We ran r2SCAN on r2SCAN+rVV10 geometries on one N2 molecule in amorphous SiBCN with 8% H (modelled as Si28B24N54C8H10) (at one cell's lowest site, centred 2.71 Å from the nearest atom of the undisturbed glass, closest contact N to H 2.45 Å) (remark: not checked against measurements; the glass is a bond-switching model; for the intact gas, which may also react with the glass) and found that its solution energy (relative to the free gas, negative if bound) is 0.11 eV.
We ran r2SCAN+rVV10 on one H2O molecule in low-k organosilicate glass (SiCOH) with a 2:3 CH3:Si ratio (Si$_{27}$C$_{18}$O$_{45}$H$_{54}$ supercell) (at the minimum-energy site of one simulation cell, centre 2.63 Å from the closest atom of the guest-free glass, closest contact H···O = 2.05 Å) (remark: not checked against measurements; the glass is a bond-switching model) and found that its solution energy (relative to the free gas, negative if bound) is -0.54 eV and its zero-point energy correction to the solution energy is 0.08 eV.
We ran PBEsol on rescaled r2SCAN geometries on $\mathrm{F_{i}}$ in Ta (Im$\bar{3}$m, cubic) (most stable position, F coordination: 6 Ta, F source: F$_2$(g)) (remark: not checked against measurements) and found that its dissolution energy neglecting zero-point vibrations is -1.27 eV and its solution energy including r2SCAN zero-point energy is -1.24 eV.
We ran r2SCAN on $\mathrm{P_{i}}$ in Mo (Im$\bar{3}$m, cubic) (ground-state site, P–Mo coordination number 6, phosphorus uptake from PH$_3$ with H$_2$ evolution) (remark: not checked against measurements) and found that its dissolution energy neglecting zero-point vibrations is 3.91 eV and its zero-point-corrected energy of solution ΔE$_{sol}$ is 3.75 eV.
When the bound vacancy–oxygen pair in Nb (Im$\bar{3}$m, cubic) (oxygen uptake from H$_2$O with H$_2$ evolution, at a site bordered by 5 Nb, counting the cost of creating the vacancy) is calculated with RPBE on rescaled r2SCAN geometries (remark: not checked against measurements), the dissolution energy neglecting zero-point vibrations is 0.82 eV and the solution energy including r2SCAN zero-point energy is 0.60 eV.
When one H2 molecule in Si$_{36}$F$_8$O$_{68}$ model of FSG (SiOF) containing 7 atom % F (at the minimum-energy site of one simulation cell, centre 3.13 Å from the closest atom of the guest-free glass, closest contact H···O = 2.92 Å) is calculated with PBE0-D3(BJ) on r2SCAN+rVV10 geometries (remark: not checked against measurements; the glass is a bond-switching model), the solution energy (relative to the free gas, negative if bound) is -0.14 eV.
We ran RPBE on r2SCAN geometries on $\mathrm{Li_{Zr}}$ in ZrN (Fm$\bar{3}$m, cubic) (rich limits from the elemental reference phases or the onset of spontaneous vacancy formation, neglecting secondary compound phases) (remark: not checked against measurements) and found that its Li impurity formation energy in the Zr-rich limit, referenced to bulk Li is 0.54 eV and its Li impurity formation energy in the N-rich limit, referenced to bulk Li is -1.43 eV.
When ruthenium interstitial in amorphous Ga$_2$O$_3$ (in charge state -1, E$_F$ = (E$_{VBM}$ + E$_{CBM}$)/2, averaged over the most favourable site per cell) is calculated with DD-PBE0 on r2SCAN geometries (remark: not checked against measurements; a learned potential made the glass; charge or spin leaves the guest in some cells; an electronic state is unsure), the solution energy relative to a free Ru atom is -0.49 eV.
We ran r2SCAN+rVV10 on r2SCAN geometries on an extra Tl atom in organosilicate glass (SiCOH) with two methyl groups to three Si (charge +2, Fermi level at mid-gap, mean over cells' lowest sites) (remark: not checked against measurements; the glass is a bond-switching model; charge or spin leaves the guest in some cells) and found that its solution energy referenced to bulk Tl is 4.37 eV and its solution energy relative to a free Tl atom is 2.02 eV.
When a surplus Ru atom in BPSG with three B and two P atoms per 14 Si atoms (in charge state +3, E$_F$ = (E$_{VBM}$ + E$_{CBM}$)/2, averaged over the most favourable site per cell) is calculated with DD-PBE0 on r2SCAN geometries (remark: not checked against measurements; the glass is a bond-switching model), the solution energy relative to a free Ru atom is 1.98 eV.
When beryllium interstitial in amorphous W$_2$N (starting positions at the largest voids, after relaxation, mean over sites) is calculated with r2SCAN (remark: not checked against measurements; a learned potential made the glass; the glass settled further at some sites), the solution energy referenced to bulk Be is -0.42 eV.
We ran r2SCAN+rVV10 on rescaled r2SCAN geometries on C trapped at a vacancy of Si in Ni3Si (Pm-3m) (C next to 4 Ni, including the vacancy's formation, C taken from CH4 with release of H2, removed Si referred to the pure element) (remark: not checked against measurements) and found that its dissolution energy neglecting zero-point vibrations is 5.73 eV and its solution energy including r2SCAN zero-point energy is 5.16 eV.
When one Kr atom in P-doped amorphous SiO2 (PSG) with eight Si atoms for every P atom (simulation cell Si$_{32}$P$_4$O$_{74}$) (at the minimum-energy site of one simulation cell, centre 3.02 Å from the closest atom of the guest-free glass, closest contact Kr···O = 3.21 Å) is calculated with rev-vdW-DF2 on r2SCAN+rVV10 geometries (remark: not checked against measurements; the glass is a bond-switching model), the solution energy (relative to the free gas, negative if bound) is -0.19 eV.
When an extra Cu atom in amorphous Ga2O3 (charge +2, Fermi level at mid-gap, mean over cells' lowest sites) is calculated with r2SCAN (remark: not checked against measurements; a learned potential made the glass; the glass settled further in some cells), the solution energy referenced to bulk Cu is -0.81 eV and the solution energy relative to a free Cu atom is -4.71 eV.
When interstitial F in Ru2Al3 (I4/mmm) (most stable site, F next to 3 Al and 1 Ru, F taken from F2 gas) is calculated with PBEsol on rescaled r2SCAN geometries (remark: not checked against measurements), the dissolution energy neglecting zero-point vibrations is -0.19 eV and the solution energy including r2SCAN zero-point energy is -0.17 eV.
We ran r2SCAN on $\mathrm{Ir_{Cu}}$ in CuAl$_2$ (I4/mcm, tetragonal) (rich limits from the elemental reference phases or the onset of spontaneous vacancy formation, neglecting secondary compound phases) (remark: not checked against measurements) and found that its Ir impurity formation energy in the Cu-rich limit, referenced to bulk Ir is -1.66 eV and its Ir impurity formation energy in the Al-rich limit, referenced to bulk Ir is -2.15 eV.
We ran r2SCAN on copper interstitial in amorphous Ta$_3$N$_5$ (in charge state +1, E$_F$ = (E$_{VBM}$ + E$_{CBM}$)/2, averaged over the most favourable site per cell) (remark: not checked against measurements; a learned potential made the glass) and found that its solution energy referenced to bulk Cu is -0.49 eV and its solution energy relative to a free Cu atom is -4.39 eV.
When cobalt interstitial in amorphous HfSiO$_4$ (charge state 0, averaged over the lowest-energy site in each cell) is calculated with PBEsol on r2SCAN geometries (remark: not checked against measurements; a learned potential made the glass; the glass settled further in some cells; this method may prefer other sites), the solution energy referenced to bulk Co is 2.98 eV and the solution energy relative to a free Co atom is -2.84 eV.
We ran HSE06 on r2SCAN geometries on beryllium interstitial in amorphous SiO$_2$ (in charge state +2, E$_F$ = (E$_{VBM}$ + E$_{CBM}$)/2, averaged over the most favourable site per cell) (remark: not checked against measurements; a learned potential made the glass) and found that its solution energy relative to a free Be atom is -3.12 eV.
We ran RPBE on r2SCAN geometries on iridium interstitial in amorphous Pd$_{78}$Cu$_6$Si$_{16}$ (starting positions at the largest voids, after relaxation, mean over sites) (remark: not checked against measurements; a learned potential made the glass) and found that its solution energy referenced to bulk Ir is 1.08 eV and its saddle-point energy of the lowest-barrier hop relative to bulk Ir is 1.97 eV.
When an extra Cu atom in amorphous Zn2SiO4 (charge +1, Fermi level at mid-gap, mean over cells' lowest sites) is calculated with DD-PBE0 on r2SCAN geometries (remark: not checked against measurements; a learned potential made the glass), the solution energy relative to a free Cu atom is -3.18 eV.
When one H2 molecule in HfO$_2$ glass (at the minimum-energy site of one simulation cell, centre 2.1 Å from the closest atom of the guest-free glass, closest contact H···O = 1.97 Å) is calculated with rev-vdW-DF2 on r2SCAN+rVV10 geometries (remark: not checked against measurements; a learned potential made the glass; for the intact gas, which may also react with the glass), the solution energy (relative to the free gas, negative if bound) is 0.44 eV.
When one Kr atom in amorphous HfSiO4 (at one cell's lowest site, centred 3.32 Å from the nearest atom of the undisturbed glass, closest contact Kr to O 3.38 Å) is calculated with rev-vdW-DF2 on r2SCAN+rVV10 geometries (remark: not checked against measurements; a learned potential made the glass), the solution energy (relative to the free gas, negative if bound) is -0.31 eV.
We ran r2SCAN on an extra Ru atom in hydrogenated amorphous silicon, with 10% H (charge 0, mean over cells' lowest sites) (remark: not checked against measurements; a learned potential made the glass; the glass settled further in some cells) and found that its solution energy referenced to bulk Ru is -0.82 eV and its solution energy relative to a free Ru atom is -7.09 eV.
When Ag on Ni's site in NiSi (Pnma) (rich limits set by the pure elements or spontaneous vacancies, ignoring other compounds) is calculated with r2SCAN (remark: not checked against measurements), the Ag impurity formation energy in the Ni-rich limit, referenced to bulk Ag is 2.62 eV and the Ag impurity formation energy in the Si-rich limit, referenced to bulk Ag is 1.68 eV.
We ran r2SCAN on r2SCAN+rVV10 geometries on one N2 molecule in non-crystalline SiO$_2$ with 1 mol of OH per 6 mol of Si (simulation cell Si$_{36}$O$_{75}$H$_6$) (at the minimum-energy site of one simulation cell, centre 3.23 Å from the closest atom of the guest-free glass, closest contact N···O = 3.16 Å) (remark: not checked against measurements; the glass is a bond-switching model) and found that its solution energy (relative to the free gas, negative if bound) is -0.10 eV.
When interstitial O in HfN (Fm-3m) (most stable site, O next to 4 Hf and 4 N, O taken from H2O with release of H2) is calculated with PBEsol on rescaled r2SCAN geometries (remark: not checked against measurements), the dissolution energy neglecting zero-point vibrations is 2.31 eV and the solution energy including r2SCAN zero-point energy is 2.14 eV.
We ran optB86b-vdW on r2SCAN geometries on $\mathrm{Mo_{Ta}}$ in TaC (Fm$\bar{3}$m, cubic) (remark: not checked against measurements) and found that its E$_{sol}$(Mo), μ_Mo = E$_{bulk}$(Mo), μ_Ta = E$_{bulk}$(Ta) is 1.52 eV.
We ran r2SCAN+rVV10 on rescaled r2SCAN geometries on H bound to the Ti vacancy in TiAlN$_2$ (I4$_1$/amd, tetragonal) (H-N coordination number 1, one Al leaves its site to form the antisite Al_Ti, incl. vacancy formation, μ_H from H$_2$(g), μ_Ti from the pure element) (remark: not checked against measurements) and found that its dissolution energy neglecting zero-point vibrations is 2.76 eV and its solution energy including r2SCAN zero-point energy is 2.93 eV.
When molybdenum interstitial in amorphous Si$_2$N$_2$O (in charge state +1, E$_F$ = (E$_{VBM}$ + E$_{CBM}$)/2, averaged over the most favourable site per cell) is calculated with DD-PBE0 on r2SCAN geometries (remark: not checked against measurements; a learned potential made the glass; the guest binds to a flaw of the glass in some cells; the glass settled further in some cells), the solution energy relative to a free Mo atom is -2.36 eV.
When an extra Co atom in organosilicate glass (SiCOH) with one methyl group to each Si (charge 0, mean over cells' lowest sites) is calculated with DD-PBE0 on r2SCAN geometries (remark: not checked against measurements; the glass is a bond-switching model; this method may prefer other sites), the solution energy relative to a free Co atom is -0.12 eV.
We ran PBEsol on r2SCAN geometries on Al on Os's site in Os (P63/mmc) (remark: not checked against measurements) and found that its solution energy of Al relative to bulk Al is -0.01 eV.